Calculated properties

We ran r2SCAN+rVV10//rev-vdW-DF2 on the reaction CCN* → C2* + N* on Al-terminated Al3Ta(110) (remark: the same calculation in rev-vdW-DF2 missed its lab check) and found that its activation energy from the adsorbed reactant is 1.46 eV.
We ran rev-vdW-DF2 on H atom transfer from adsorbed SiH2 to the Si-terminated TaSi2(10-12) surface, leaving SiH* (remark: this method missed its lab check) and found that its activation energy from the adsorbed reactant is 0.03 eV.
We ran optB88-vdW//rev-vdW-DF2 on the H-transfer step from adsorbed W(CH3) to the W(110) surface, W(CH3)* → W(CH2)* + H* (remark: the same calculation in rev-vdW-DF2 missed its lab check) and found that its activation energy from the adsorbed reactant is 0.49 eV.
When SiH3Cl(a) → SiH3(a) + Cl(a) on CoSi(100)-Co/Si is calculated with optB88-vdW//rev-vdW-DF2 (remark: the same calculation in rev-vdW-DF2 missed its lab check; it probably has a faster way to split), the activation energy from the adsorbed reactant is 0.38 eV and the transition-state energy referenced to the vapor-phase reactant is -1.11 eV.
We ran r2SCAN+rVV10//rev-vdW-DF2 on the bond-breaking step SiH(CH3)3* → Si(CH3)3* + H* on silicon-precovered ruthenium (0001), 11.8 Si nm⁻² (lateral cell area: 1.02 nm²) (remark: the same calculation in rev-vdW-DF2 missed its lab check on clean surfaces' barriers; the surface itself rearranges; the layer rearranges into a lower form than its reference; counts from the reactant's rearranged layer) and found that its activation energy from the adsorbed reactant is 0.24 eV.
When the reaction CHCHCHCHCH* → CHCHCH* + C2H2* on Al/Rh-terminated RhAl(110) is calculated with optB88-vdW//rev-vdW-DF2 (remark: the same calculation in rev-vdW-DF2 missed its lab check), the activation energy from the adsorbed reactant is 1.02 eV.
We ran optB88-vdW//rev-vdW-DF2 on the reaction SiCH3* → CH3* + Si* on Si-terminated tetragonal MoSi2(112) (remark: the same calculation in rev-vdW-DF2 missed its lab check; the surface itself rearranges) and found that its activation energy from the adsorbed reactant is 1.04 eV.
When the elementary step CH3Cl* → CH3* + Cl* on the Si-terminated (011) surface of MnP-type RhSi (axes b < a < c) is calculated with optB88-vdW//rev-vdW-DF2 (remark: the same calculation in rev-vdW-DF2 missed its lab check), the activation energy from the adsorbed reactant is 0.64 eV and the transition-state energy referenced to the vapor-phase reactant is 0.17 eV.
We ran r2SCAN+rVV10//rev-vdW-DF2 on the decomposition of adsorbed H2O to adsorbed OH and adsorbed H on the nitrogen-terminated (10-11) face of ε-TaN (remark: the same calculation in rev-vdW-DF2 missed its lab check) and found that its activation energy from the adsorbed reactant is 0.18 eV and its transition-state energy referenced to the vapor-phase reactant is -1.27 eV.
We ran rev-vdW-DF2 on the reaction AlH(CH3)2Br* → Al(CH3)2Br* + H* on Al-terminated γ-TiAl(110) (remark: this method missed its lab check; a bond is so stretched that an adsorbate may be little more than its pieces; the saddle has no imaginary mode on a rigid slab) and found that its activation energy from the adsorbed reactant is 0.00 eV.
We ran RPBE//rev-vdW-DF2 on H atom transfer from adsorbed PH3 to the Si-terminated CoSi2(111) surface, leaving PH2* and found that its activation energy from the adsorbed reactant is 0.93 eV and its transition-state energy referenced to the vapor-phase reactant is 0.19 eV.
We ran r2SCAN+rVV10//rev-vdW-DF2 on the decomposition OSiO* → SiO* + O* over Si-terminated IrSi(011), indexed with b < a < c (remark: the same calculation in rev-vdW-DF2 missed its lab check) and found that its activation energy from the adsorbed reactant is 1.47 eV.
We ran r2SCAN+rVV10//rev-vdW-DF2 on the reaction CH2NH* → CH2* + NH* on Co(0001) (remark: the same calculation in rev-vdW-DF2 missed its lab check) and found that its activation energy from the adsorbed reactant is 0.88 eV and its transition-state energy referenced to the vapor-phase reactant is -0.83 eV.
We ran rev-vdW-DF2 on the decomposition of surface-bound CHCCHCHC to surface-bound CCHCHC and CH on silicon-terminated NbSi2(10-12) (remark: this method missed its lab check; the saddle has no imaginary mode on a rigid slab; the barrier may be too low, as DFT didn't follow the whole path) and found that its activation energy from the adsorbed reactant is 1.45 eV.
When the reaction Al(C2H5)2(acac)* → Al(C2H5)2* + acac* on Al-terminated RuAl(100) (acac: acetylacetonate) is calculated with RPBE//rev-vdW-DF2 (remark: only an estimate, as no saddle converged), the activation energy from the adsorbed reactant is 1.55 eV and the transition-state energy referenced to the vapor-phase reactant is 0.80 eV.
When the reaction Ni(iPr-dad)2* → Ni(CH3CH(CH3)NCHCHNC(CH3)CH3)(iPr-dad)* + H* on Al/Ni-terminated NiAl(110) precovered with 12.2 Al per nm² (1.64 nm² cell, iPr-dad: 1,4-diisopropyl-1,4-diazabutadiene) is calculated with RPBE//rev-vdW-DF2 (remark: the reactant is unbound in this method, so this means little), the activation energy from the adsorbed reactant is 0.88 eV.
When the H-transfer step from adsorbed CH3C(CH)N to the Mo(321) surface, CH3C(CH)N* → CH3C(C)N* + H* is calculated with r2SCAN+rVV10//rev-vdW-DF2 (remark: the same calculation in rev-vdW-DF2 missed its lab check), the activation energy from the adsorbed reactant is 0.75 eV.
We ran optB88-vdW//rev-vdW-DF2 on the decomposition of adsorbed Mo(NH)(PF3)2 to adsorbed Mo(PF3)2 and NH over the Mo/N-terminated (001) surface of β-Mo2N (remark: the same calculation in rev-vdW-DF2 missed its lab check) and found that its activation energy from the adsorbed reactant is 0.49 eV.
We ran rev-vdW-DF2 on the reaction Ni(tmeda)Cl* → NiCl* + tmeda* on Ni-terminated δ-Ni2Si(100) (axes b < a < c) (tmeda: tetramethylethylenediamine) (remark: this method missed its lab check; the barrier may be far too high, as the path may not begin at the reactant's lowest pose) and found that its activation energy from the adsorbed reactant is 0.51 eV.
When the reaction HCOOH* → HCO* + OH* on Rh(211) is calculated with r2SCAN+rVV10//rev-vdW-DF2 (remark: the same calculation in rev-vdW-DF2 missed its lab check; the slab's lower magnetic state isn't used), the activation energy from the adsorbed reactant is 0.61 eV and the transition-state energy referenced to the vapor-phase reactant is -0.59 eV.
We ran rev-vdW-DF2 on Ti(NH3)Br2(a) → Ti(NH3)Br(a) + Br(a) on TiN(100)-N/Ti (remark: this method missed its lab check; the top lies below the separated reactants or products) and found that its activation energy from the adsorbed reactant is 0.87 eV.
We ran optB88-vdW//rev-vdW-DF2 on the reaction BF2* → BF* + F* on Ir(211) (remark: the same calculation in rev-vdW-DF2 missed its lab check) and found that its activation energy from the adsorbed reactant is 0.90 eV.
We ran r2SCAN+rVV10//rev-vdW-DF2 on the reaction CH2NH* → CH2N* + H* on Ni/Si-terminated NiSi(010) (axes b < a < c) (remark: the same calculation in rev-vdW-DF2 missed its lab check) and found that its activation energy from the adsorbed reactant is 1.88 eV and its transition-state energy referenced to the vapor-phase reactant is -0.99 eV.
When the reaction Ru(CH3NC(CH3)NCH2)* → Ru* + CH3NC(CH3)NCH2* on Ru/Si-terminated CsCl-type RuSi(110) is calculated with RPBE//rev-vdW-DF2 (remark: the saddle is mainly another motion than the bond's breaking), the activation energy from the adsorbed reactant is 1.32 eV.
We ran RPBE//rev-vdW-DF2 on C2H2(a) → CHC(a) + H(a) on Ti5Si3(0001)-Si/Ti (remark: its magnetic state may differ from rev-vdW-DF2's; the program warned about an electronic state; the barrier may be too low, as DFT didn't follow the whole path) and found that its activation energy from the adsorbed reactant is 1.12 eV.
When the reaction SiBr3I* → SiBr2I* + Br* on Si-terminated ZrSi2(021) (axes c < a < b) is calculated with RPBE//rev-vdW-DF2 (remark: the path may rise further; only an estimate, as no saddle converged; the reactant is unbound in this method, so this means little), the activation energy from the adsorbed reactant is 0.11 eV.
When the reaction Al(CH3CH(CH2)CH3)Br2* → Al(CH3CH(CH2)CH3)Br* + Br* on Al-terminated Al3Ti(110) is calculated with rev-vdW-DF2 (remark: this method missed its lab check; the top lies below the separated reactants or products), the activation energy from the adsorbed reactant is 0.10 eV and the transition-state energy referenced to the vapor-phase reactant is -1.91 eV.
When the reaction Si(CH3)2(N(C(CH3)(NCH3))(CH3))* → Me-amd* + Si(CH3)2* on Ni(111) (Me-amd: N,N'-dimethylacetamidinate) is calculated with rev-vdW-DF2 (remark: this method missed its lab check), the activation energy from the adsorbed reactant is 0.30 eV.
We ran RPBE//rev-vdW-DF2 on Cl atom transfer from adsorbed SiClF to the Si-terminated Mo3Si(110) surface, leaving SiF* and found that its activation energy from the adsorbed reactant is 0.32 eV.